According to PET-OMAD-S (machine-learned potential), zinc tin arsenide [Amm2, No. 38] has a bulk modulus of 56 GPa.

At the HSE06 level, germania [C2/m, No. 12] (+1% [001] uniaxial strain) (remark: doubtful) shows a harmonic average of the effective mass of holes over crystal directions of 3.221 m₀.

At the MEAM (force field) level, Ni7Pt [Cmmm, No. 65] (+0.8% (001) biaxial strain) shows an E_strain of 1.056 meV atom⁻¹ and a mean in-plane normal stress in the tension-positive convention of 1.861 GPa.

At the GW (G₀W₀@r2SCAN) level, CaRb2Br4 [I4/mmm, No. 139] shows a calculated band gap Eg of 6.64 eV.